Computed values

Within PBEsol+DMFT, the (001) surface of Ti4O5 in I4/m (4.1 Å film) is found to have a max. long-lived d moment (PM state) of 0.145 Bohr magnetons, a largest instantaneous d-shell moment m_inst of 1.408 Bohr magnetons and a quasiparticle mass enhancement of 1.296.
Within PBEsol+DMFT, Ni substituting for Nb in Nb2O5 in P-1 (1 in 8) is found to have a max. long-lived d moment (PM state) of 0.809 Bohr magnetons and a largest instantaneous d-shell moment m_inst of 1.313 Bohr magnetons.